Cu<sub>3</sub>Ga (#194)
functional: r²SCAN
Cu 3d projected DOS at the Fermi level (states/eV per Cu atom): 0.11
Ga 4s projected DOS at the Fermi level (states/eV per Ga atom): 0.090
Ga 4p projected DOS at the Fermi level (states/eV per Ga atom): 0.48

La<sub>2</sub>Ni<sub>3</sub>PtSb<sub>4</sub> (#115)
functional: r²SCAN
La 5d projected DOS at the Fermi level (states/eV per La atom): 0.36
La 4f projected DOS at the Fermi level (states/eV per La atom): 0.085
Ni 3d projected DOS at the Fermi level (states/eV per Ni atom): 0.45
Pt 5d projected DOS at the Fermi level (states/eV per Pt atom): 0.28
Sb 5s projected DOS at the Fermi level (states/eV per Sb atom): 0.027
Sb 5p projected DOS at the Fermi level (states/eV per Sb atom): 0.25

Zr<sub>5</sub>ZnAs<sub>3</sub> (#193)
functional: r²SCAN
Zr 4d projected DOS at the Fermi level (states/eV per Zr atom): 0.57
Zn 3d projected DOS at the Fermi level (states/eV per Zn atom): 0.014
As 4s projected DOS at the Fermi level (states/eV per As atom): 0.010
As 4p projected DOS at the Fermi level (states/eV per As atom): 0.081

CoPt<sub>4</sub> (#139)
functional: r²SCAN
Co 3d projected DOS at the Fermi level (states/eV per Co atom): 1.14
Pt 5d projected DOS at the Fermi level (states/eV per Pt atom): 0.91